Crystal  System  Method  Remark  Energy relative to the wurtzite phase [meV per formula unit]
indium and gadolinium co-doped AlN, hexagonal BN-like polymorph with planarity enforced, 16.7% and 16.7% of cation sites respectively  stress-free, one quasi-random Al32In8Gd8N48 cell  DFT-r2SCAN  not checked against measurements  290.9